Calculated properties

Task: estimate the r2SCAN+D3(BJ) result for Nb4VSe8 [P6_3/mmc] (external pressure of 4 GPa).
Answer: total magnetic moment per atom 0.1 μB per atom

Q: What does r2SCAN give for a 2D sheet of ZrVSe3Te?
A: The total magnetic moment per atom is 0.2 μB per atom.